Task: estimate the r2SCAN result for CaFe₂F₆ (space group P3̄1m).
Answer: formation energy -2.95 eV per atom